Simulation summary

ScSbSeTe₂ in Imm2; DFT (PBEsol); density: 6.183 g/cm³; mean distance to the nearest neighbour: 2.851 Å; lattice constant a: 3.811 Å; lattice constant b: 5.738 Å; lattice constant c: 24.61 Å; mean distance from the Sc site to its 6 nearest neighbours: 2.836 Å
In₂AlAs₃ in P3m1; DFT (PBEsol); density: 5.057 g/cm³; mean distance to the nearest neighbour: 2.551 Å; lattice constant a: 4.195 Å; lattice constant c: 20.74 Å; mean distance from the As site to its 4 nearest neighbours: 2.578 Å
LiMg14Sn in Amm2; DFT (PBEsol); density: 2.180 g/cm³; mean distance to the nearest neighbour: 3.122 Å; lattice constant a: 10.20 Å; lattice constant b: 6.338 Å; lattice constant c: 10.99 Å; mean distance from the Sn site to its 12 nearest neighbours: 3.147 Å
Pd in I4/mmm; DFT (PBEsol); density: 12.06 g/cm³; mean distance to the nearest neighbour: 2.680 Å; lattice constant a: 3.221 Å; lattice constant c: 2.824 Å; mean distance from the Pd site to its 10 nearest neighbours: 2.709 Å; vs expt.: Pd (Fm-3m): density = 12.02 g/cm³ (wrought metal)